Computed values

At the r²SCAN level, Ca3Na5Pd [No. 189] shows a shear modulus of 7 GPa and a Young's modulus of 17 GPa.